Simulation summary

| compound | method | remark | change in enthalpy on reaction, ΔH, at 298 K [eV] |
|---|---|---|---|
| the reaction 4/3 AlH3(N(CH3)3)(g) + MoBr4(g) → Mo(s) + 4/3 AlBr3(g) + 4/3 N(CH3)3(g) + 2 H2(g) | ωB97M(2) with measured sublimation enthalpies | the same calculation in ωB97M-V missed its lab check | -3.85 |